Calculated properties

DFT (r2SCAN) run on SnMgO2 in Ama2 finished: volume = 17.2 A^3/atom